Simulation summary

We ran DFT-PBEsol on the CsCl-type AgSc(110) surface (9.6 Å slab) and found that its density of electronic states g(E) within roughly 0.2 eV on either side of the Fermi level is 1.068 states/eV per atom.
When the (111) surface of AuCu3-type YSn3 [Pm-3m] (13.4 Å film) is calculated with DFT-PBEsol, the mean NN distance is 3.138 Å, the vertical distance between the film's topmost and bottommost nuclei is 10.84 Å and the minimum nearest-neighbour distance is 3.098 Å.
When neutral Va_Sr in MgCu2-type SrAl2 (48-atom simulation cell) is calculated with DFT (LDA) (remark: doubtful: the average over energy may be far from the value at the Fermi level itself, and can even change the other way), the density of electronic states g(E) within roughly 0.4 eV on either side of the Fermi level is 0.566 states/eV per atom.
We ran DFT-PBEsol on Co3RhAg2Cu2 [No. 1] and found that its density of electronic states g(E) within roughly 0.4 eV on either side of the Fermi level is 0.958 states/eV per atom, its spin polarization near the Fermi level is -56.30 %, its largest single-site spin moment (m_max) is 1.734 μB and its excess enthalpy over a mechanical mixture of Cm Co2AgCu and Cm Rh2AgCu is -11.27 meV atom⁻¹.
When the cubic barium fluoride(111) surface (7.2 Å slab) is calculated with DFT (LDA) (remark: doubtful: it includes the strain energy of another functional's geometry), the γ_surf is 0.41 J m⁻². When it is measured, the surface energy is 0.28 J/m² (single crystal, (111) face, low temperature, cleavage).
When SrCaPt6O8 [Pm-3] is calculated with PBE+rVV10L, the calculated band gap E_g is 0.00 eV.
When a (101) slab of NiO (nickel oxide) [No. 131] (12.1 Å slab) is calculated with DFT-PBEsol, the mean NN distance is 1.837 Å, the vertical distance between the film's topmost and bottommost nuclei is 10.83 Å and the minimum nearest-neighbour distance is 1.765 Å.
When Ba2InBi [Amm2] is calculated with DFT-PBE, the volume is 42.1 Å3/atom.
We ran SevenNet-l3i5 (machine-learned potential) on the MgZn2O3(110) surface [No. 36] (9.7 Å slab) and found that its γ_surf is 1.04 J m⁻².
When the (110) surface of V2MnFe [P4/mmm] (8.0 Å film) is calculated with DFT-PBE (remark: doubtful), the density of electronic states g(E) within roughly 0.2 eV on either side of the Fermi level is 0.855 states/eV per atom.
When the (11-20) surface of Al2PAs [R3m] (7.9 Å film) is calculated with PBE0@PBE, the ionization energy is 6.33 eV.
When Ta4NbVC2N4 [No. 156] is calculated with AM05, the density of electronic states g(E) within roughly 0.4 eV on either side of the Fermi level is 0.426 states/eV per atom.
When a neutral O vacancy (site 3 of 3) in GeSi3O8 [Cmmm] (48-atom cell, from the pure elements) is calculated with DFT-PBE, the formation enthalpy is 6.02 eV.
We ran RPBE on HfZrMo2W2 [Imm2] (remark: doubtful: it includes the strain energy of another functional's geometry) and found that its ΔE_f is -0.16 eV per atom.
When Li2Sr2CTe [Pmn21] is calculated with MACE-MPA-0 (machine-learned potential) (remark: doubtful: it relaxed to a cell whose proportions differ from the given one's by over 8%), the softest optical mode frequency at q = 0 (negative if unstable) is 43.88 cm⁻¹.
When a neutral Ta vacancy in TaTi3Si4 [Pmmm] (32-atom cell, from the pure elements) is calculated with DFT-PBEsol, the formation enthalpy is 1.28 eV.
When a (101) slab of Bi2O2Se (bismuth oxyselenide) [No. 139] (11.2 Å slab) is calculated with HSE06@PBE, the calculated band gap E_g is 2.06 eV.
We ran DFT (LDA) on a neutral Se-on-W antisite (next to 6 Se) in W2Se3Te [P3m1] (24-atom cell) and found that its net spin magnetic moment per cell is 0.000 μB and its largest single-site spin moment (m_max) is 0.000 μB.
We ran DFT (LDA) on the (110) surface of zinc-blende CdTe [F-43m] (6.8 Å film) and found that its ionization energy is 5.39 eV. Measurements on it find an ionisation energy of 5.78 eV ((110) face, photothreshold).
When TaNbO5 [No. 6] is calculated with HSEsol, the calculated largest gap near E_F is 3.091 eV and the calculated HOMO-LUMO gap is 3.091 eV.
We ran DFT-r2SCAN on a (110) film of HfC (about 14 Å thick, with Ta for the outermost Hf) and found that its density of electronic states g(E) within roughly 0.2 eV on either side of the Fermi level is 0.291 states/eV per atom.
We ran DFT-PBE on a (001) slab of MnS2 (manganese disulfide) [No. 205] (11.0 Å slab) and found that its γ_surf is 0.80 J m⁻².
We ran EAM (force field) on PtNiCuAl2 [No. 156] (remark: without LO-TO splitting) and found that its highest phonon wavenumber at q = 0 (without LO–TO splitting) is 307 cm⁻¹.
We ran DFT-r2SCAN on a (001) slab of WSi2 (tungsten disilicide) (approximately 8 Å thick) and found that its calculated band gap E_g is 0.00 eV.